First-principles data

formula	symmetry	functional	volume [A^3/atom]
Hf15Ti47TaSi	Pm	r²SCAN	18
PbScIn9Hf(BO3)12	P3	r²SCAN	11
Li3Cu	Fm-3m	PBEsol	15
LaHfTaO6	P212121	r²SCAN	13